Simulation summary

As measured, unstrained HgTe (cubic, F-43m) has a density of 8.09 g/cm³. PBEsol gives cinnabar-type HgTe (+0.75% (0001) biaxial strain) a lattice constant a of 4.545 angstrom, a lattice constant c of 10.09 angstrom, a ρ of 9.059 g/cm^3, an average nearest-neighbour interatomic distance of 2.736 angstrom, a shortest bond length from Te to its first coordination sphere of 2.736 angstrom and a distance from Te to its farthest first-shell neighbor of 2.736 angstrom.
As measured, MnNi3 (Pm-3m) has a band gap of 0 eV (ordered fcc, metallic, no gap). WC gives L12 MnNi3 [No. 221] a calculated band gap of 0.00 eV.